DFT results

Y₂ScPtGa₃Ge₂ (Amm2) by r²SCAN → electrons per atom (filled shells, Ga 4s) 1.1, band centre from the Fermi level (filled shells, Ga 4s) -7.21 eV, electrons per atom (filled shells, Ga 4p) 2.2, band centre from the Fermi level (filled shells, Ga 4p) -4.02 eV, electrons per atom (filled shells, Ge 4s) 1.3, band centre from the Fermi level (filled shells, Ge 4s) -9.19 eV
Sr₃Pd₂Sn₂ (Pbcm) by r²SCAN → electrons per atom (filled shells, Pd 4d) 9.5, band centre from the Fermi level (filled shells, Pd 4d) -2.97 eV, electrons per atom (filled shells, Sn 5s) 1.6, band centre from the Fermi level (filled shells, Sn 5s) -7.27 eV, electrons per atom (filled shells, Sn 5p) 3.7, band centre from the Fermi level (filled shells, Sn 5p) -1.83 eV
La₁₂Fe₂In₃ (I4/mmm) by r²SCAN → electrons per atom (filled shells, In 5s) 1.2, band centre from the Fermi level (filled shells, In 5s) -5.29 eV, electrons per atom (filled shells, In 5p) 2.2, band centre from the Fermi level (filled shells, In 5p) -1.27 eV
CuAl3 (Pnma) by r²SCAN → electrons per atom (filled shells, Cu 3d) 9.7, band centre from the Fermi level (filled shells, Cu 3d) -4.77 eV, electrons per atom (filled shells, Al 3p) 2.2, band centre from the Fermi level (filled shells, Al 3p) -4.43 eV
LaYMgGa (F-43m) by r²SCAN → electrons per atom (filled shells, Ga 4s) 1.2, band centre from the Fermi level (filled shells, Ga 4s) -6.00 eV, electrons per atom (filled shells, Ga 4p) 2.5, band centre from the Fermi level (filled shells, Ga 4p) -1.58 eV
TaW₃ (Fm3̄m) by r²SCAN → electrons per atom (filled shells, Ta 5d) 4.0, band centre from the Fermi level (filled shells, Ta 5d) -2.50 eV, electrons per atom (filled shells, W 5d) 4.9, band centre from the Fermi level (filled shells, W 5d) -2.61 eV
RhPdZnIn (F4̄3m) by r²SCAN → electrons per atom (filled shells, Rh 4d) 8.6, band centre from the Fermi level (filled shells, Rh 4d) -2.41 eV, electrons per atom (filled shells, Pd 4d) 9.4, band centre from the Fermi level (filled shells, Pd 4d) -3.57 eV, electrons per atom (filled shells, Zn 3d) 10, band centre from the Fermi level (filled shells, Zn 3d) -7.54 eV
Lu₂ReC₂ (Pnma) by r²SCAN → electrons per atom (filled shells, Lu 5d) 2.1, electrons per atom (filled shells, Lu 4f) 14, band centre from the Fermi level (filled shells, Lu 4f) -4.30 eV, electrons per atom (filled shells, Re 5d) 5.6, band centre from the Fermi level (filled shells, Re 5d) -3.35 eV, electrons per atom (filled shells, C 2p) 3.3